DFT results

We ran HSE06 on the point defect Cl_Te (site 4 of 4) in ordered Hg0.375Zn0.625S0.5Te0.5 (Pm, monoclinic) (1/8 substitution) and found that its substitution energy is 0.30 eV.
When the point defect Fe_Zn in zinc silicate (I-42d, tetragonal) (1/12 substitution) is calculated with PBEsol, the substitution energy is 1.65 eV.
We ran PBEsol+D3(BJ) on the point defect Hg_Zn in Ga2 S1 Se3 Zn1 (P1, triclinic) (1/5 substitution) (remark: doubtful: it includes the strain energy of another functional's geometry) and found that its substitution energy is 0.73 eV.
We ran r2SCAN on the point defect Ag_Cu in Al2 Cu1 Pt3 (P4/mmm, tetragonal) (1/4 substitution) and found that its substitution energy is 0.40 eV.
We ran r2SCAN on the point defect Sb_S in ordered HgS0.25Se0.75 (P3m1, trigonal) (1/4 substitution) and found that its substitution energy is 1.19 eV.
We ran r2SCAN on Cu substituting for Ni (next to 4 Fe, 4 Mn and 4 Ni) in Mn2Fe3Ni3 (P4mm) (1 in 12) (remark: doubtful) and found that its substitution energy is 0.32 eV.
When the point defect Br_S (6-fold site) in Pb1 S2 Sn1 (R3m, rhombohedral) (1/14 substitution) is calculated with r²SCAN+rVV10, the substitution energy is 0.44 eV.
We ran LDA on the point defect Ga_In in yttrium indium oxide (Pnma, orthorhombic) (1/8 substitution) (remark: doubtful: it includes the strain energy of another functional's geometry) and found that its substitution energy is -0.89 eV.
We ran BLYP on the point defect Ge_Cr in cubic Laves phase NbCr2 (1/16 substitution) (remark: doubtful: it includes the strain energy of another functional's geometry) and found that its substitution energy is -0.51 eV.
We ran PBEsol on the point defect B_C (site 1 of 2) in C1 N2 Nb2 V1 (Pm, monoclinic) (1/4 substitution) and found that its substitution energy is 1.35 eV.
When the point defect Al_Sn in fluorite-type PtSn2 (Fm-3m, cubic) (1/16 substitution) is calculated with PET-OMAD-S (machine-learned potential), the substitution energy is -0.46 eV.
We ran r²SCAN+rVV10 on Ti substituting for Nb in NbW3 (P42/mmc) (1 in 8) and found that its substitution energy is -0.09 eV.